## KAlS2 (C2/c)
r2SCAN results
hole effective mass (harmonic mean over directions): 2.366 m_e